Simulation summary

## wurtzite AlN (P63mc), Ru on Al's site, charge -2, spin 3/2, about C3v symmetry, nucleus: Al with 4 N at 1.82 to 1.93 Å, 2.91 Å from the atom with the most spin, mean of 3 alike
PBEsol on HSE06 geometries results
remark: the isotropic part lacks core polarization
²⁷Al Fermi contact coupling A_iso: 3.83 MHz
axial part b of the aluminum-27 hyperfine interaction (A∥ = A_iso + 2b): 0.60 MHz